First-principles data

r2SCAN predicts that an ordered alloy with C on 1 of 8 Al sites in AlN in P63mc (wurtzite structure, neutral Al7CN8 cell of symmetry Cm, in tension along [0001], other stresses relaxed) (remark: the cell distorts with no load, and only one orientation of that was followed) has a magnetic moment per 16-atom cell at 0% tensile strain of 1 Bohr magnetons, a magnetic moment per 16-atom cell at 1% tensile strain of 1 Bohr magnetons, a magnetic moment per 16-atom cell at 2.5% tensile strain of 1 Bohr magnetons, a magnetic moment per 16-atom cell at 5% tensile strain of 1 Bohr magnetons, a magnetic moment per 16-atom cell at 7.5% tensile strain of 1 Bohr magnetons and a magnetic moment per 16-atom cell at 10% tensile strain of 1 Bohr magnetons.